Simulation summary

[r²SCAN] Ag13Zn2(021) surface [#2] (remark: perhaps lowered by a distortion): surface formation energy = 0.9 J m-2
[r²SCAN] Zr5Pt2In4(011) surface [#62]: surface formation energy = 1.5 J m-2
[r²SCAN] Sr3GeI2(021) surface [#12]: surface formation energy = 0.4 J m-2
[r2SCAN+rVV10] SrAl2Te4 [Fddd], (100) surface: surface formation energy = 0.5 J m-2
[GGA-PBEsol] manganese disilicide(110) surface [#139]: surface formation energy = 1.2 J m-2
[r²SCAN] BeB10C4 [C2], (11-1) surface (remark: may be polar): surface formation energy = 2.6 J m-2
[r²SCAN] NaZr2N3(011) surface [#71]: surface formation energy = 1.1 J m-2
[r²SCAN] Sc3AlO6 [R3], (01-12) surface: surface formation energy = 1.4 J m-2
[r²SCAN] Ti6MnCu4Cd2(001) surface [#139], NSP calculation: surface formation energy = 0.8 J m-2
[r²SCAN] TiNbGaGe3(010) surface [#5]: surface formation energy = 1.5 J m-2
[r²SCAN] monoclinic Nb12WO33(20-1) surface (remark: may be polar): surface formation energy = 1.1 J m-2
[r²SCAN] WPt2(100) surface [#63]: surface formation energy = 2.8 J m-2